[r2SCAN+U and HSE06] Ca₂MnSbO₆ (P1̄): frequency of the highest polar LO mode = 771 cm⁻¹